{"formula": "amorphous InGaZnO₄ cooled from the melt at 270 K/ps", "case": "O atom (bonded to 1 In, 1 Ga and 1 Zn; 3.43 Å from the defect) at interstitial H (charge -1; as a hydroxyl; nearest metals Zn at 2.1 Å, Ga at 2.3 Å, Ga at 2.5 Å, In at 2.9 Å and In at 3.2 Å)", "xc": "HSE06 on r2SCAN geometries", "remark": "such values missed their lab check; a learned potential made the glass; metals trap two of the electrons, and in HSE06 such forms are almost never as stable as charge +1; includes a lasting rearrangement of the glass", "quadrupole coupling C_Q of ¹⁷O [MHz]": 6.45}
{"formula": "amorphous In-Ga-Zn-O (In:Ga:Zn = 1:2:1)", "case": "O atom (bonded to 1 In and 2 Ga; 2.76 Å from the defect) at interstitial H (charge -1; as a hydroxyl; nearest metals Ga at 2.3 Å, Zn at 2.3 Å, In at 2.6 Å, Ga at 2.8 Å and Ga at 3.0 Å)", "xc": "r²SCAN", "remark": "such values missed their lab check; a learned potential made the glass; it may ionize in a larger cell; metals trap two of the electrons, and in HSE06 such forms are almost never as stable as charge +1", "quadrupole coupling C_Q of ¹⁷O [MHz]": 6.58, "field-gradient asymmetry η": 0.08}
{"formula": "amorphous In-Ga-Zn oxide (In:Ga:Zn = 2:1:1)", "case": "O atom (bonded to 1 In and 2 Ga; 3.80 Å from the defect) at an O vacancy holding one H (charge -1; as H on metal; the missing O was bonded to 1 In, 1 Ga and 1 Zn; nearest metals In at 2.2 Å, In at 2.6 Å, Ga at 3.3 Å, Zn at 3.6 Å and Ga at 3.8 Å)", "xc": "HSE06 on r2SCAN geometries", "remark": "such values missed their lab check; a learned potential made the glass; it may ionize in a larger cell; metals trap two of the electrons, and in HSE06 such forms are almost never as stable as charge +1; includes a lasting rearrangement of the glass", "quadrupole coupling C_Q of ¹⁷O [MHz]": 6.05}
{"formula": "amorphous In-Ga-Zn-O (In:Ga:Zn = 1:3:2)", "case": "O atom (bonded to 2 Ga and 1 Zn at 1.83 to 1.95 Å), quenched structure 3, no defects", "xc": "LAK on r2SCAN geometries", "remark": "such values missed their lab check; a learned potential made the glass", "quadrupole coupling C_Q of ¹⁷O [MHz]": 4.83}
{"formula": "amorphous In-Ga-Zn-O (In:Ga:Zn = 10:1:1)", "case": "O atom (bonded to 2 In and 1 Zn; 3.03 Å from the defect) at an O vacancy holding two H (charge +2; as one H on metal and a hydroxyl; the missing O was bonded to 2 In, 1 Ga and 1 Zn; nearest metals In at 2.1 Å, Zn at 2.2 Å, In at 2.2 Å, Ga at 2.4 Å and Ga at 3.7 Å)", "xc": "LAK on r2SCAN geometries", "remark": "such values missed their lab check; a learned potential made the glass", "quadrupole coupling C_Q of ¹⁷O [MHz]": 4.24}
{"formula": "amorphous In-Ga-Zn-O (In:Ga:Zn = 3:1:1)", "case": "O atom (bonded to 3 In and 1 Ga; 3.31 Å from the defect) at interstitial H (charge -1; as H on metal; nearest metals Ga at 1.6 Å, Ga at 2.1 Å, Ga at 3.1 Å, In at 3.2 Å and In at 3.2 Å)", "xc": "LAK on r2SCAN geometries", "remark": "such values missed their lab check; a learned potential made the glass; usually not the lowest form at this charge", "quadrupole coupling C_Q of ¹⁷O [MHz]": 2.60}